crystal, symmetry, case, method, remark, result
polar orthorhombic (Pca21) HfO₂ with Sc on 6.25% of the cation sites and compensating vacancies on 1.56% of the O sites, -, "0% biaxially strained (111) film, disorder represented by a single Hf₃₀Sc₂O₆₃ SQS, concerted polarization flip, polar and spacer layers exchanging roles", HSE06 on r2SCAN+rVV10 geometries, not checked against measurements, polarization reversal barrier 66.5 meV per formula unit
RhSi, Pnma, "free-standing 1.28 nm thick (001) film, 16 atomic layers, both faces Si-terminated and cut 0.93 Å above the next Rh layer, 300 K, current along [100]", RPBE on rescaled r2SCAN geometries, not checked against measurements, ballistic conductance normalised to width 3.06 G₀/nm; ballistic conductance per unit cross-sectional area 0.184 ×10¹⁵ S/m²; ballistic conductance per area normalized to the bulk value 1.59; (σ/τ)/(σ/τ)_bulk at equal constant τ 1.82
amorphous In-Ga-Zn oxide (In:Ga:Zn = 1:3:6), -, "Zn atom (bonded to 4 O; 3.19 Å from the defect) at interstitial H (charge +1; as a hydroxyl; nearest metals Ga at 2.4 Å, Ga at 2.5 Å, Zn at 2.6 Å, Zn at 2.7 Å and Ga at 2.9 Å)", HSE06 on r2SCAN geometries, such values missed their lab check; a learned potential made the glass, nuclear quadrupole coupling constant C_Q of ⁶⁷Zn 18.8 MHz
alpha-alumina, R3̄c, "Ge-Ga pair (Ge_Al–Ga_Al), charge 0, spin 1/2, about C3 symmetry, nucleus: Al with 6 O at 1.84 to 1.99 Å, 3.47 Å from the atom with the most spin, mean of 3 alike", PBEsol on HSE06 geometries, this charge is never the stable one; the isotropic part lacks core polarization, isotropic ²⁷Al HFCC 5.43 MHz; ²⁷Al dipolar hyperfine coupling b (A_∥ = a_iso + 2b) 0.74 MHz
NF3 adsorbed on bare rutile SnO2(110), -, "coverage 0.78 per nm², reacted: split into NO (with O from the surface, unbound) and 3 × F (on Sn), 3 F-N bonds opened", RPBE-D3//r2SCAN+rVV10, not checked against measurements; depends on the slab's thickness; other products may be lower, reactive adsorption energy relative to the gas-phase molecule (negative = exothermic) -5.69 eV
cubic SrTiO₃ (Pm-3m) with W at 12.5% of the Ti positions and a dopant density of 2.1 × 10²¹ /cm³, -, "neutral dopants in a periodic supercell, undoped r2SCAN lattice parameters, without SOC", r²SCAN, not checked against measurements, doping-induced shift of the lowest sublevel of the split valence band edge -0.416 eV; lowest-sublevel spectral weight of the split valence band edge E_v 33 %; shift of the second-lowest VBM sublevel (doped − undoped) -0.147 eV; weight of the second-lowest split VBM level in the spectral function 66 %
HCOOH adsorbed on the Mo(110) surface with 2.3 preadsorbed EtCp ligands per nm², -, 1.75 nm² surface supercell, RPBE//rev-vdW-DF2, the same calculation in rev-vdW-DF2 missed its lab check on clean surfaces, binding energy to the surface (negative if bound) -0.42 eV
a-In–Ga–Zn–O with cation ratio In:Ga:Zn = 10:1:1, -, "In atom (bonded to 6 O; 3.72 Å from the defect) at an O vacancy with one H 3.3 Å away (charge -1; as H on metal; the missing O was bonded to 2 Ga and 1 Zn; the metals nearest to the vacant site are Ga at 1.6 Å, In at 2.0 Å, Ga at 2.2 Å, Zn at 3.3 Å and In at 3.7 Å)", LAK on r2SCAN geometries, "such values missed their lab check, which had only other elements; a learned potential made the glass; it may ionize in a larger cell; metals trap two of the electrons, and in HSE06 such forms are almost never as stable as charge +1; includes a lasting rearrangement of the glass", C_Q (e²qQ/h) of ¹¹⁵In -206 MHz
initially clean (101̄0) surface of GaN after 1.0 N per nm² have each been replaced by 3 Br, -, "reaction N(surface) + 3 HBr(g) → 3 Br(surface) + NH3(g), surface unit cell of 0.99 nm²", RPBE//r2SCAN+rVV10, not checked against measurements, ΔE_r averaged over coverage from 0 to this value -3.46 eV
amorphous In-Ga-Zn oxide (In:Ga:Zn = 2:1:3), -, "Zn atom (bonded to 4 O; 2.42 Å from the defect) at interstitial H (charge +1; as a hydroxyl; nearest metals Zn at 2.4 Å, Zn at 2.5 Å, Zn at 2.6 Å, Ga at 2.9 Å and Zn at 3.2 Å)", LAK on r2SCAN geometries, such values missed their lab check; a learned potential made the glass; includes a lasting rearrangement of the glass, nuclear quadrupole coupling constant C_Q of ⁶⁷Zn -11.0 MHz
OH-terminated amorphous SiO₂ (4.1 OH nm⁻²), -, "band of the torsion of OH bonded to Si (one mode per cell) at the reacting site before the step O-H* + O-MoOCl3* → (O)2MoOCl2* + HCl (earlier: MoOCl4 binds at O-H and loses Cl as HCl), 1.5 nm² supercell", rev-vdW-DF2, "not checked against measurements; one small patch, and a learned potential made the glass; less sure, as it couples to atoms that were held", per-cell infrared absorption intensity for light polarized normal to the surface 12 km/mol
amorphous SrTiO3, -, "reaction Sr-O + HF → Sr-F + H-O of one molecule with one Sr-O bond, at one 2.66 Å bond picked as typical, with the attacked Sr bonded to 6 O, and the leaving O to 1 Ti and 3 Sr at angles of 96°, 98° and 107° to the bond", PBE0-D3(BJ) on r2SCAN+rVV10 geometries, the same calculation in r2SCAN+rVV10 missed its lab check on reaction energies; a learned potential made the glass; other bonds change too; the search is unsure in glasses with a metal; the molecule falls apart with no barrier, "Δ_rE relative to the infinitely separated molecule and glass, negative if exoergic -0.90 eV"
amorphous In-Zn oxide (In:Zn = 2:1), -, "In atom (bonded to 5 O and 1 H; to 5 O without the defect; 1.98 Å from the defect) at two interstitial H from a split H2 (charge 0; as one H on metal and a hydroxyl; the metals nearest to either H are Zn at 1.8 Å, In at 2.0 Å, Zn at 2.5 Å, In at 2.6 Å and In at 2.6 Å)", LAK on r2SCAN geometries, "such values missed their lab check, which had only other elements; a learned potential made the glass", C_Q (e²qQ/h) of ¹¹⁵In -132 MHz
monoclinic hafnium oxide, -, "Cu-N pair (Cuᵢ–N_O), charge +2, on the O site with 3 Hf at 2.04 to 2.14 Å, atom: Hf with 6 O at 2.04 to 2.22 Å, 1 N at 2.16 Å and 1 Cu at 2.56 Å, 2.2 Å from the defect", HSE06 ΔSCF on r2SCAN geometries, "such values missed their lab check, which had only other elements; the frozen core may make Hf's shifts 10 to 20% too large", Hf 4f XPS chemical shift relative to the defect-free host 0.16 eV
"clean NiSi(010) (Pnma setting, b the shortest axis)", -, "Cl atom (bonded to Si of the surface; one of 2 alike) of intact adsorbed InCl3, at a coverage of 0.89/nm²", r2SCAN ΔSCF on r2SCAN+rVV10 geometries, "its lab check passed, but had no case like this; the thin slab distorts; the surface is metastable, as it has a lower form; partly dissociated, with a bond stretched by over 18%; at best metastable, as a reacted form is lower", Cl 2p3/2 core-level binding energy relative to E_F (calibrated against one experimental peak) 198.92 eV
amorphous indium-gallium oxide (1:2 In:Ga), -, "Ga atom (bonded to 4 O; 3.50 Å from the defect) (the higher in coupling of 2 such) at an O vacancy holding two H (charge +2; as one H on metal and a hydroxyl; the missing O was bonded to 2 In and 1 Ga; nearest metals Ga at 1.9 Å, In at 2.7 Å, Ga at 3.0 Å, Ga at 3.2 Å and In at 3.4 Å)", HSE06 on r2SCAN geometries, such values missed their lab check; a learned potential made the glass, ⁷¹Ga quadrupole coupling constant (C_Q) 18.6 MHz
Pd2Si, P-62m, "(10-10) surface, Fe2P-type structure, 16.8 Å slab, relaxed in the 1×1 cell, cut between atomic planes 1.49 Å apart, with Pd and Si outermost on one side and Pd on the other, on the side cut with Pd and Si outermost, for the Pd atom 0.37 Å below the outermost atom", r²SCAN, "may depend on the slab's thickness; the slab may have begun to change phase, so it may depend on the thickness", outward relaxation relative to the bulk-terminated position -0.33 Å; magnitude of the lateral shift from the unrelaxed bulk position 0.11 Å; QTAIM atomic charge -0.47 e; shortest palladium-silicon distance 2.396 Å
La-doped zinc-blende ZnO (4.17% of cation sites) with 2.08% compensating cation vacancies, -, "zero stress, one Zn₄₅La₂O₄₈ special quasirandom structure (SQS)", HSE06 on r2SCAN+rVV10 geometries, this method missed its lab check, calculated E_g (counting any defect levels) 2.63 eV
diamond cubic Si, Fd-3m, "Ge on Si's site next to interstitial Si, net spin 1 μB at charge +1 and 0 μB at charge 0, in a metastable form at charge 0", HSE, one charge is never the lowest (negative U); it has rearranged away from the named sites; such values missed their lab check, "relaxation energy in charge state +1, from the equilibrium geometry of charge state 0 0.34 eV; relaxation energy in charge state 0, from the equilibrium geometry of charge state +1 0.21 eV"
ordered Hf₀.₅Zr₀.₅O₂, Pc, "O-O pair (Oᵢ–Oᵢ), polar orthorhombic phase, Hf and Zr in alternate (001) planes, charge +2, at a 3-fold site of O, C1 symmetry, local vibrational mode: the 2nd highest of 3, mainly a stretch of O-O", PBEsol at r2SCAN's lattice, "its lab check passed, but had no case like this; the structure may be metastable in r2SCAN", "harmonic vibrational frequency (96-site supercell, single k-point) 889 cm⁻¹"
amorphous indium-gallium oxide (2:1 In:Ga), -, "12 O atoms (those within 4 Å of the defect) at an O vacancy holding one H (charge +1; as H on metal; the missing O was bonded to 2 In and 2 Ga; nearest metals Ga at 1.8 Å, In at 2.2 Å, Ga at 2.3 Å, In at 2.4 Å and Ga at 3.4 Å)", r²SCAN, "not checked against measurements; a learned potential made the glass; the structure isn't a minimum in HSE06; without the cell's charged background, about 0.2 eV higher per unit of positive charge", average initial-state O 1s core-level binding energy shift relative to the same atoms in the defect-free structure 0.18 eV
"Mn4 on S-deficient monolayer MoS₂ (freestanding, one S vacancy per 16 top S sites)", -, "lowest-energy geometry found, no chemical reaction with the support", GGA-PBEsol, the same calculation in r2SCAN+rVV10 missed its lab check; each separated part has a vacancy of its own; rests on an intact structure that is metastable against reacting with the surface, detachment energy of one atom to an isolated adatom -0.41 eV
dissociation of adsorbed (CH₃)₂NNH₂ into adsorbed CH₃N(CH₂)NH₂ and H on CH₂CHCHCH₂-precovered Ru(0001) (2.0 CH₂CHCHCH₂ per nm²), -, 1.02 nm² surface supercell, rev-vdW-DF2, this method missed its lab check on clean surfaces' barriers, "forward barrier E_a,fwd, referenced to the adsorbed reactant 0.57 eV; ΔE_TS relative to the clean surface (gas-phase reference for both) 0.64 eV"
cubic copper, Fm3̄m, "cleavage along a (100) plane doped with Rh at Cu sites, Rh coverage 3.92 atoms nm⁻² or 1 per 4 primitive 1×1 cells, no net cell charge, cleavage through a 1.79 Å interlayer gap", RPBE on rescaled r2SCAN geometries, the same calculation in r2SCAN missed its lab check, "change in relaxed cleavage energy per rhodium atom (energy of segregation from the crystal to the cleaved surface, negative means embrittlement) 0.42 eV; relative change in relaxed work of separation with respect to the pure crystal 10.0 %"